| formula | case | functional | remark | V 2p3/2 core-level binding energy (CLBE, from the surface's pre-adsorption vacuum level, aligned to one measured peak) [eV] |
|---|---|---|---|---|
| α-cristobalite SiO2(101) with 4.9 single silanols per nm² | V atom (in Cl2H2O2V; bonded to 2 O and 2 Cl, and to O of the surface) of the adsorbed product of the step O-VOCl2* + H2O → O-VCl2(OH)2* (earlier: VOCl3 binds at O-H and loses Cl as HCl), coverage 0.61 per nm² | HSE06 ΔSCF on r2SCAN+rVV10 geometries | its lab check passed, but had no case like this; its calibration, in a metal, may not carry over; the product may have lower forms; less sure, as electrons probably drifted into a level that the hole pulls down; less sure for a transition metal in a compound | 524.22 |